{"compound": "Si vacancy with added 4 H near the interface of pseudomorphic Si0.75Ge0.25 on Si(001)", "system": "3.4 Å into the Si from interface 1", "method": "HISS", "remark": "one site in one model; shallow levels aren't counted", "equilibrium defect charge state across the full band gap of Si0.75Ge0.25 [e]": 0.00}
{"compound": "near-interface O vacancy in HfO2/SiO2/strained Si0.75Ge0.25(001) (in-plane lattice constant of Si)", "system": "2.5 Å into the amorphous SiO2 from interface 1, the upper (001) face of Si0.75Ge0.25 against SiO2, at a site bonded to 2 Si", "method": "TASK", "remark": "one site in one model; shallow levels aren't counted", "equilibrium defect charge state across the full band gap of Si0.75Ge0.25 [e]": 0.00}
{"compound": "O vacancy with added H and Cl near the interface of SiO2 on Si0.75Ge0.25(001) strained to Si", "system": "0.3 Å into the Si0.75Ge0.25 from interface 1", "method": "HSE06 hybrid DFT", "remark": "one site in one model; shallow levels aren't counted", "equilibrium defect charge state across the full band gap of Si0.75Ge0.25 [e]": 0.00}